C on O's site with added H near the interface of amorphous HfO2 on amorphous InGaZn4O7, 3.7 Å into the amorphous InGaZn4O7 from interface 1 by HISS (remark: one site in one model; a nearby site is lower; a lower state of another sort isn't counted; includes a wider rearrangement of the stack; the passivant doesn't stay bonded at the defect; an unsure charge correction; not checked against measurements) -> hydrogen binding energy (positive when bound, relative to the free atom) for E_F at the top of the valence band of amorphous InGaZn4O7 5.56 eV
Se_N at an interfacial N dangling bond with three Ga back-bonds in SiO2 on the polar faces of GaN, 1.0 Å into the GaN from interface 2, the N face, (000-1), of GaN against SiO2 by r2SCAN meta-GGA (remark: one site in one model; not checked against measurements) -> passivation reaction energy (negative if exothermic) exchanging atoms with trigonal Se and N2 molecules (Fermi level at mid-gap of GaN) -0.72 eV
low-cristobalite SiO2(101) (single-silanol coverage: 4.9 nm⁻²), band of the Zr-O stretch of OH bonded to Zr (mixed with the motion of the slab's own bonds; one mode per cell) at the reacting site after the step Zr-O-H* + HfCl4 → Zr-O-HfCl3* + HCl (earlier: ZrCl4 binds at O-H and loses Cl as HCl, then H2O replaces the grafted group's Cl with OH, releasing HCl (three times)), 1.6 nm² cell by rev-vdW-DF2 (remark: such values missed their lab check in r2SCAN+rVV10; the product may have lower forms; less sure, as it couples to atoms that were held) -> harmonic normal-mode frequency 630 cm-1
gas-phase insertion SiH(N(CH3)2)3 + SiF2 → CH3N(CH3)Si(N(CH3)2)(SiHF2)N(CH3)CH3 by transition-state theory with Eckart tunneling on ωB97M-V//ωB97X-D3(BJ) (remark: this method missed its lab check on rates; may be far slower at low pressure) -> log10 k at 100 °C (high-pressure limit, k in cm³ molecule⁻¹ s⁻¹) -26.8, log10 k at 200 °C (high-pressure limit, k in cm³ molecule⁻¹ s⁻¹) -24.3, log10 k at 300 °C (high-pressure limit, k in cm³ molecule⁻¹ s⁻¹) -22.6, log10 k at 400 °C (high-pressure limit, k in cm³ molecule⁻¹ s⁻¹) -21.4
the reaction Al(CH3CH(CH2)CH3)(Cp)* → Al(Cp)* + CH3CH(CH2)CH3* on Al/Cu-terminated η2-CuAl(001) (axes b < c < a) by harmonic transition-state theory on RPBE//rev-vdW-DF2 -> 200 °C forward rate constant, log10(k/s⁻¹) 8.8, 300 °C forward rate constant, log10(k/s⁻¹) 9.5, 400 °C forward rate constant, log10(k/s⁻¹) 10.0, log10 of the reverse rate constant in s⁻¹ at 300 °C, per site at unit coverages 4.1
single Ti adatom at a type-A step edge (square microfacet) of Cu(111) by RPBE (remark: the same calculation in r2SCAN+rVV10 missed its lab check on barriers; the adatom is metastable, as it's lower once it enters or rearranges the surface) -> upper-terrace diffusion barrier (hopping) 0.044 eV, energy barrier for hops parallel to the step, at its lower edge 0.197 eV, step-down diffusion barrier via the hopping mechanism, relative to the upper-edge site 0.815 eV, excess energy of the hop-down transition state over the terrace-hop transition state 0.772 eV, E_a for step descent by exchange (initial state at the upper step edge) 0.282 eV, excess energy of the exchange-descent transition state over the terrace-diffusion transition state 0.238 eV
osmium (Os) (space group P63/mmc), freestanding 0.65 nm thick membrane with (0001) surface orientation, made, 3 atomic layers, with 7.7 N atoms/nm² adsorbed in an ordered layer on the top face, 300 K, current along [11-20], by projection on atomic spheres by r2SCAN meta-GGA -> proportion of the total ballistic conductance G_bal in the nitrogen adlayer 3.8 %, proportion of the total ballistic conductance G_bal in atomic plane 1, counting from the top 28.2 %, proportion of the total ballistic conductance G_bal in atomic plane 2, counting from the top 24.8 %, proportion of the total ballistic conductance G_bal in atomic plane 3, counting from the top 43.3 %
H adsorbed on clean Ag(111), coverage 6.9 nm⁻², removal of one surface atom as AgH(g), 0.86 nm² cell by rev-vdW-DF2//r2SCAN+rVV10 (remark: not checked against measurements; an upper bound) -> removal energy at the easiest site found, with any ligands taken from the surface 2.83 eV
Sn–O bond cleavage in SnF3-OSn(OH)3 (a cluster model of SnO2) by H2O2 in aqueous solution with the reagent's O–O bond left intact, 3 further explicit waters, etchant at 1 mol/L, a path on which the metal first binds the new group by PBE0-D3(BJ)/SMD//B3LYP-D4 (remark: this method missed its lab check; includes the metal's uptake of water; the metal may hold too few waters; forms with a further bridge, which can be much lower, were left out) -> Gibbs free energy of the reactant complex relative to the separated reactants at 25 °C -126.6 kJ mol⁻¹, free energy of the Sn–O bond-forming transition state TS1 relative to the isolated reactants at 25 °C -81.6 kJ mol⁻¹, ΔG for forming the first intermediate, with the bond unbroken and a new non-water ligand on the metal, from the separate reactants at 25 °C -104.8 kJ mol⁻¹, ΔG‡ of TS2 (2 H transfers) measured from the separated reactants at 25 °C -84.4 kJ mol⁻¹, ΔG of the second intermediate vs. separated reactants (bond intact, new ligand other than H2O on the metal, 25 °C) -128.7 kJ mol⁻¹, relative Gibbs energy of TS3 (Sn-O scission, 25 °C, separated reactants = 0) -80.0 kJ mol⁻¹
layered hexagonal Al0.75Sc0.25N co-doped with 4.17 cat% Zn and 4.17 cat% Hf, held flat, stress-free, one quasi-random Al32Sc12Hf2Zn2N48 cell by HSE06 on r2SCAN+rVV10 geometries (remark: not checked against measurements) -> ΔE_v relative to wurtzite (anion alignment) 0.88 eV, ΔE_c relative to wurtzite (anion-aligned) -0.24 eV
a single Mo adatom on two layers of pseudomorphic Pd on W(110) by GGA-PBEsol (remark: the same calculation in r2SCAN+rVV10 missed its lab check on metal adatoms; a lower site may have been missed; the adatom is metastable, as it's lower once it enters or rearranges the surface; the added element's arrangement is assumed) -> energy change on adsorbing an isolated atom on the surface (negative if bound) -5.244 eV
a shorted capacitor of monoclinic (P21/c) Hf0.5Zr0.5O2 (001) between O-ended RuO2(100) electrodes, 8 cation planes thick, ordered alloy, clamped to the polar phase's lattice, twofold axis a along the polar phase's long axis, rutile RuO2 strained to fit the film, abrupt single-domain model by PBEsol on r2SCAN+rVV10 geometries (remark: not checked against measurements; an energy is sensitive to spin; the reference film became distorted at an interface) -> relative energy (same capacitor with a polar film = 0) -2 meV per formula unit, interface and electrostatic-field part of the energy difference from the polar capacitor 0.45 J/m²
RuTi (space group Pm-3m), vacancy-mediated migration of Au, on Ti's site, paired with a vacancy of Ti by r2SCAN meta-GGA (remark: not checked against measurements; an upper bound; activation energies built on it missed their lab check) -> barrier to long-range 3D migration 2.55 eV, highest transition-state energy among the impurity hops, referenced to the ground-state impurity–vacancy complex 2.50 eV
reaction Hf(MeCp)2* → Hf(MeCp)* + (MeCp)* on Si-terminated HfSi(210) (axes b < c < a) by optB88-vdW//rev-vdW-DF2 (remark: the same calculation in rev-vdW-DF2 missed its lab check) -> activation energy from the adsorbed reactant 0.70 eV
Ta(110) with 0.8 Cl/nm² on the terrace, etch step *TaCl2 + *Cl → TaCl3(g) (the Ta is an adatom, and takes Cl from the terrace), 1.23 nm² cell by rev-vdW-DF2//r2SCAN+rVV10 (remark: not checked against measurements; a structure isn't fully relaxed; its electronic state is in doubt) -> ΔE_rxn (to adsorbed products) 0.57 eV, product desorption energy 4.75 eV
a-In-Zn-O (cation ratio In:Zn = 2:1), In atom (bonded to 6 O at 2.13 to 2.30 Å), defect-free, quenched sample 5 by r2SCAN with semicore states (remark: such values missed their lab check, which had only other elements; a learned potential made the glass) -> indium-115 quadrupolar coupling C_Q -118 MHz
gaseous CoGa2(C5H10O2)2(tBu)4 (C5H10O2 has SMILES CC(C)(C[O-])C[O-]), from the crystal with space group P-1, 3 formula units per primitive cell, an ordered model of a disordered crystal by rev-vdW-DF2 -> electric dipole moment 0.40 D, mean Co–O bond distance 1.933 Å, mean Ga–O bond distance 1.985 Å, mean Ga–C bond distance 2.007 Å
NiSi2 (space group Fm-3m), C trapped at a vacancy of Ni, C next to 4 Si, including the vacancy's formation, C taken from diamond, removed Ni referred to the pure element by PBEsol on rescaled r2SCAN geometries (remark: not checked against measurements) -> solution energy without ZPE correction 4.29 eV
amorphous Ga2O3, one triplet O2 molecule by PBE0-D3(BJ) on r2SCAN+rVV10 geometries (remark: not checked against measurements; a learned potential made the glass; the search can miss sites where the gas takes an electron or reacts; in some cells the gas only turns or shifts at the saddle, or the gas is partly an ion, which semilocal DFT favours, or some of the gas's spin passes to the glass, or the barrier is only a lower bound for its path, or a lower path may be missing) -> median permeation barrier over 5 cells (highest point on the lowest-barrier path through the glass, relative to the free gas) 3.66 eV, median diffusion barrier over 5 cells (highest point on the lowest-barrier path through the glass, relative to the lowest-energy site) 2.83 eV
HCOOH* → COOH* + H* step on the (0001) facet of Ru precovered with 1.3 hfac per nm², 1.59 nm² cell, hfac: hexafluoroacetylacetonate by harmonic transition-state theory on optB88-vdW//rev-vdW-DF2 (remark: the same calculation in rev-vdW-DF2 missed its lab check on clean surfaces' barriers; an adsorbed state may be short-lived) -> 200 °C forward rate constant, log10(k/s⁻¹) 8.0, 300 °C forward rate constant, log10(k/s⁻¹) 8.8, 400 °C forward rate constant, log10(k/s⁻¹) 9.3
ferroelectric orthorhombic hafnium oxide, C incorporated on the O sublattice next to Ta incorporated on the Hf sublattice, charge -3, at a 4-fold site of O, C1 symmetry by HSE06 at r2SCAN's lattice -> C–Ta bond length at the defect 1.963 Å
molybdenum (110) (clean starting surface, added hydrogen coverage 7.2 nm⁻²), recoil ejection of H from the surface, kick along the outward normal to the H atom, which has 3 H-Mo bonds to the surface and is outermost, 0.84 nm² cell at 0 K, one trajectory after a recoil of 3.318 eV by r2SCAN molecular dynamics -> kinetic energy of H along the surface normal at t = 2.19 fs 2.81 eV, kinetic energy of H along the surface normal at t = 4.73 fs 1.79 eV, kinetic energy of H along the surface normal at t = 7.45 fs 0.96 eV, kinetic energy of H along the surface normal at t = 12.22 fs 0.40 eV, kinetic energy of H along the surface normal at t = 19.29 fs 0.19 eV
a single Ti adatom at a B step (with a triangular microfacet) of Ti(0001) by transition-state theory on r2SCAN+rVV10 with PBEsol's prefactor (remark: this method missed its lab check on barriers; functionals disagree on its spin; only a scale, as the barrier is under 3 kT) -> k_edge per path for hopping along the step foot (T = 400 °C) 2.3e+11 s⁻¹
otherwise H-covered Si(110), band of the Ge-H stretch of GeH bonded to Ge and two Si (one mode per cell) at the reacting site after the step BH3(g) → BH2* + H* (at two bonded surface atoms (bare Ge and bare Ge)), 1.3 nm² cell by r2SCAN+rVV10 (remark: the product may have lower forms) -> average length of the bonds undergoing the stretching vibration 1.541 Å, Cartesian spring constant between the bonded atoms along the internuclear axis 14.8 eV/Å²
F⁻-induced Ge-H bond rupture in the GeH(SiH3)2-H cluster of SiGe, with NH4⁺, in water, 3 further explicit waters, etchant at 1 mol/L, its parts already together, direct path with no adduct by ωB97M-V/SMD//B3LYP-D4 (remark: this method missed its lab check; the change with temperature is unreliable; ωB97M-V's barriers for Ge and SiGe are far above those from measured etch rates) -> Gibbs energy of activation at 80 °C taken as the largest increase from the reactants or any preceding minimum 155.7 kJ mol⁻¹, lg(k/s⁻¹) per bond from Eyring theory at 80 °C and c(preassociated etchant) = 1 mol/L -10.2
cubic boron nitride, Mg incorporated on the B sublattice, charge 0, spin 1/2, about C3v symmetry, nucleus: N with 3 B at 1.53 Å and 1 Mg at 1.87 Å, with the most spin by DD-PBE0 on HSE06 geometries -> isotropic hyperfine parameter A_iso of ¹⁴N 20.0 MHz, dipolar hyperfine coupling T of ¹⁴N (A∥ = A_iso + 2T) 24.0 MHz, ¹⁴N quadrupole coupling constant e²qQ/h 0.95 MHz, net unpaired spin inside the atomic Voronoi polyhedron 0.420 electrons
a-Ga-Zn-O (cation ratio Ga:Zn = 5:1), O atom (of a hydroxyl; neighbours Ga at 1.84 Å (which has 4 O), Zn at 2.08 Å (4 O); H at 0.981 Å; 0.98 Å from the defect) at interstitial H (charge +1; as a hydroxyl; nearest metals Ga at 2.4 Å, Zn at 2.5 Å, Ga at 3.0 Å, Ga at 3.1 Å and Ga at 3.2 Å) by r2SCAN meta-GGA (remark: not checked against measurements; a learned potential made the glass; without the cell's charged background, about 0.2 eV higher per unit of positive charge; with the core hole its sign may differ) -> initial-state O 1s core-level shift (CLS) from the mean O binding energy in the defect-free film 1.09 eV, initial-state chemical shift of the O 1s XPS binding energy from the same atom's defect-free value 1.50 eV
otherwise clean Si(001)-2×1 with one Ge atom in the nearest top site of the same kind that isn't bonded to the site, reaction SiH2Cl* → SiHCl* + H* (decomposition of an adsorbed fragment; the group's H moves to a surface Si atom that is three or more bonds from its site, and its Si atom bonds to a surface Ge atom that is two bonds from its site) at the two atoms of one dimer (Si-SiH2Cl and Si-Cl), 2.36 nm² cell by rev-vdW-DF2//r2SCAN+rVV10 (remark: not checked against measurements; a bare dimer is flat rather than buckled in some state; the reference surface relaxed to a lower form) -> reaction energy (ΔE_rxn) 0.01 eV, ΔE_rxn, product at the best site found -0.76 eV
decomposition of SiHCl3* to SiCl3* + H* over silicon-terminated TaSi2(10-12) with preadsorbed fluorine (15.7 atoms/nm²), 1.53 nm² cell by harmonic transition-state theory on optB88-vdW//rev-vdW-DF2 (remark: the same calculation in rev-vdW-DF2 missed its lab check on clean surfaces' barriers; the layer has a lower arrangement that the search missed; the surface itself rearranges; counts from the reactant's rearranged layer; the top may be too high, as its layer is in a higher form than the reactant's; the search may have missed a lower arrangement of the layer; may include a further rebuilding of the surface; may be too fast, as any rise to the separated fragments isn't counted) -> log10 of the probability of reaction per impinging gas molecule at 300 °C, provided the layer does not block it -16.2
wurtzite aluminum nitride, Ti incorporated on the Al sublattice, net spin 1 μB at charge 0 and 2 μB at charge -1 by HSE06 hybrid DFT (remark: such values missed their lab check) -> Franck–Condon shift d_FC in charge state 0, from the geometry of charge state -1 0.81 eV, dimensionless Huang–Rhys coupling constant S for the defect relaxing in charge state 0 from its charge -1 geometry 11, effective phonon energy ħΩ in charge state 0, along the 0/-1 configuration coordinate 64 meV, Franck–Condon shift d_FC in charge state -1, from the geometry of charge state 0 0.75 eV, dimensionless Huang–Rhys coupling constant S for the defect relaxing in charge state -1 from its charge 0 geometry 11, effective phonon energy ħΩ in charge state -1, along the 0/-1 configuration coordinate 58 meV
Al3Ni2 (space group P-3m1), suspended 0.66 nm diameter [2-1-10]-oriented nanowire, 10 atoms per repeat, as Al6Ni4 by r2SCAN meta-GGA -> density of states at the Fermi level 0.576 states/(eV atom)
clean Co(0001), surface Co atom (bonded to 9 Co, and to W of the adsorbate; level with the adsorbate-free surface's top heavy atom; one of 2 alike) beside the adsorbed product of the step W(CO)5* → W(CO)4* + CO* (earlier: W(CO)6 dissociates at its bond to CO), coverage 1.19 per nm² by RPBE ΔSCF on r2SCAN+rVV10 geometries (remark: its lab check passed, but had no case like this; the product may have lower forms; about the mean of a spin-split line) -> Co 2p3/2 chemical shift referenced to the substrate's own Co 2p3/2 line -0.05 eV